Calculated properties

Formula & Case & Functional & Remark & Result \\
\hline
a Si dangling bond (backed by two O and one Si) near the interface of SiO2 on Si0.75Ge0.25(110) strained to Si & 1.4 Å into the amorphous SiO2 from interface 1, total charge 0, reaction: Si• + H2 → Si-H + H & RPBE + transition-state theory with a kT/h prefactor & one path at one site in one model; the released atom ends up bonded, not free; the same calculation in HSE06 missed its lab check & log₁₀ of the forward reaction rate (s⁻¹) including zero-point energy at 125 °C 1.1; log₁₀ of the forward reaction rate (s⁻¹) including zero-point energy at 400 °C 6.2; base-10 logarithm of the reverse rate constant (s⁻¹) including zero-point energy at 125 °C 1.8; base-10 logarithm of the reverse rate constant (s⁻¹) including zero-point energy at 400 °C 6.6 \\
undercoordinated C atom substituting for Si in the topmost layer and bonded only to three C near the boundary between SiO2 and the polar faces of 4H-SiC (model 4) & 0.9 Å into the 4H-SiC from interface 1, the Si face, (0001), of 4H-SiC against SiO2, total charge 0, reaction: C• + HCl → C-Cl + H & LC-ωPBE + transition-state theory with a kT/h prefactor & one path at one site in one model; not checked against measurements & log₁₀ of the forward reaction rate (s⁻¹) including zero-point energy at 125 °C -3.3; log₁₀ of the forward reaction rate (s⁻¹) including zero-point energy at 400 °C 3.6; base-10 logarithm of the reverse rate constant (s⁻¹) including zero-point energy at 125 °C 8.1; base-10 logarithm of the reverse rate constant (s⁻¹) including zero-point energy at 400 °C 10.3 \\
SiO2 layer on Si(001) (model no. 2) & Si dangling bond (backed by three Si, a centre of the Pb family) near the interface, 1.2 Å into the Si from interface 2, total charge 0, reaction: Si-H + H′2 → Si-H′ + HH′ & r2SCAN + transition-state theory with a kT/h prefactor & one path at one site in one model; the reactants have a lower arrangement; the same calculation in HSE06 missed its lab check & log₁₀ of the forward reaction rate (s⁻¹) including zero-point energy at 125 °C -16.2; log₁₀ of the forward reaction rate (s⁻¹) including zero-point energy at 400 °C -4.1 \\
O vacancy near the interface of a HfO2 and SiO2 bilayer on Si(001), HfO2 outermost & 0.3 Å into the Si from interface 1, the upper (001) face of Si against SiO2, total charge 0, reaction: Si-Si + HF → Si-F + H-Si & RPBE + transition-state theory with a kT/h prefactor & one path at one site in one model; not checked against measurements & log₁₀ of the forward reaction rate (s⁻¹) including zero-point energy at 125 °C 1.2; log₁₀ of the forward reaction rate (s⁻¹) including zero-point energy at 400 °C 6.2; base-10 logarithm of the reverse rate constant (s⁻¹) including zero-point energy at 125 °C -5.8; base-10 logarithm of the reverse rate constant (s⁻¹) including zero-point energy at 400 °C 2.1 \\